Simulation summary

Hf-Au-Ga compound Hf6AuGa in Pm-3 / r2SCAN / CIELAB lightness L* 85 / color coordinate a* -2 / b* value 7 / C* (CIELAB color) 7
Na3Ca2OsO6 in C2/m / r2SCAN / electron mass 5° off the a-axis 6.4 m₀ / electron m* (∥ b) 13 m₀ / effective mass of electrons at an angle of 5° to the normal of the ab plane 22 m₀
lanthanum gold aluminum silicide (La2Au3Al4Si) in P-4m2 / r2SCAN / bare Drude plasma energy 4.29 eV / smallest eigenvalue of the unscreened plasma frequency tensor 2.98 eV / lowest plasmon excitation energy 12.80 eV / total solar absorptance of an opaque surface 40 % / daylight transmission at 10 nm thickness 23 % / width of the energy range where the principal components of Re ε differ in sign 0.00 eV
copper manganese gallium telluride (Cu2MnGaTe4) in I-42m / r2SCAN+rVV10 / calculated E_g (with SOC) 0.00 eV
Y-Au-Ga compound Y3Au4Ga2 in C2/m / r2SCAN / maximum ρλ over the transport axes 24.8 ×10⁻¹⁶ Ω m²
Ta-V-Cr compound TaVCr4 in F-43m / r2SCAN / Im ε_inter at ħω = 0.5 eV 60 / Im ε_inter at ħω = 0.75 eV 36 / Im ε_inter at ħω = 1 eV 28 / Im ε_inter at ħω = 1.25 eV 32 / Im ε_inter at ħω = 1.5 eV 38 / Im ε_inter at ħω = 2 eV 52
calcium lanthanum molybdenum oxide (CaLaMo2O8) in I-4 / r2SCAN+U / shear modulus G 27.9 GPa / modulus of elasticity 76.3 GPa / transverse contraction ratio 0.37 / D_calc 5.06 g cm⁻³ / bulk modulus B 95.7 GPa / universal anisotropy index A^U 5.2
platinum indium oxide (Pt3InO6) in Cmmm / r2SCAN / average Pt Bader charge 1.28 e / average In Bader charge 1.92 e / average O Bader charge -0.96 e
Cu5O4(AsO4)2 in P-1 / r2SCAN / B/G 2.03 / longitudinal elastic wave velocity (v_l) 4.91 km s⁻¹ / transverse sound velocity 2.68 km s⁻¹ / mean sound velocity v_m 2.99 km s⁻¹ / Debye temperature T_D 393 K / minimum lattice contribution to the thermal conductivity 1.1 W/(m K)
Yb-Ag-Al compound Yb3Ag2Al7 in R-3m / r2SCAN / bare Drude plasma energy 3.69 eV / smallest eigenvalue of the unscreened plasma frequency tensor 2.73 eV / lowest plasmon excitation energy 13.93 eV / −ε′/ε″ (633 nm) 0.03 / total solar absorptance of an opaque surface 37 % / daylight transmission at 10 nm thickness 19 %
Sr2Pt3 in Cmce / r2SCAN / K_0 90 GPa
C4H7GaO8 in Ibam / r2SCAN+rVV10 / C 2p PDOS per atom integrated over occupied states 2.2 / centroid of the occupied C 2p PDOS (E_VBM = 0) -5.64 eV / O 2p PDOS per atom integrated over occupied states 4.8 / centroid of the occupied O 2p PDOS (E_VBM = 0) -3.21 eV
europium neptunium oxide (EuNpO4) in C2/c / r2SCAN+U / Eu 5d PDOS per atom integrated over occupied states 1.1 / centroid of the occupied Eu 5d PDOS (E_VBM = 0) -3.49 eV / Eu 4f PDOS per atom integrated over occupied states 6.2 / centroid of the occupied Eu 4f PDOS (E_VBM = 0) -1.14 eV / Np 6d PDOS per atom integrated over occupied states 1.5 / centroid of the occupied Np 6d PDOS (E_VBM = 0) -4.00 eV
FeP4O12 in P21 / r2SCAN+U shifted to the HSE06 gap / real part of the refractive index for E ∥ b at 589 nm 0.82 / refractive index (589 nm, 30° from c) 1.60 / refractive index at 589 nm in a direction 20° from the a axis 1.64
sodium plutonium titanium selenide (Na2PuTiSe4) in P2/m / r2SCAN / centroid of the occupied Se 4p PDOS (E_F = 0) -3.11 eV
Ca-La-Au compound CaLa2Au8 in C2/m / r2SCAN / shear modulus G 15.1 GPa / modulus of elasticity 42.7 GPa / transverse contraction ratio 0.42 / D_calc 12.6 g cm⁻³ / bulk modulus B 84.5 GPa / universal anisotropy index A^U 5.5